DFT results

With r²SCAN+rVV10, we obtain for HfTe₃ (No. 11) a net magnetic moment of 0.0 μB per atom.

With r²SCAN+D4, we obtain for moncheite (PtTe₂) a net magnetic moment of 0.0 μB per atom.

With PBE, we obtain for Ba₇Bi₃O₂ (No. 139) a net magnetic moment of 0.0 μB per atom.

Calculations on CsSbO2 (C2/c) with r²SCAN+rVV10 yield a net magnetic moment of 0.0 μB per atom.

With r2SCAN, we obtain for β-AlH₃ a net magnetic moment of 0.0 μB per atom.

With r2SCAN, we obtain for HfVP (I4/mmm) a net magnetic moment of 0.0 μB per atom.

Calculations on ThRh3B (Pm-3m) with r2SCAN yield a net magnetic moment of 0.0 μB per atom.

With r2SCAN, we obtain for LaGaSb₂ (No. 20) a net magnetic moment of 0.0 μB per atom.

With vdW-DF-cx, we obtain for ordered GaTe₀.₅Se₀.₅ (No. 164) a net magnetic moment of 0.0 μB per atom.

Calculations on Y₂O₂(CO₃) (No. 63) with r2SCAN yield a net magnetic moment of 0.0 μB per atom.

Calculations on La₃Mg₃Ni₂Zn (No. 189) with r2SCAN yield a net magnetic moment of 0.0 μB per atom.

With r2SCAN, we obtain for Tl₃AsSe₄ (No. 160) a net magnetic moment of 0.0 μB per atom.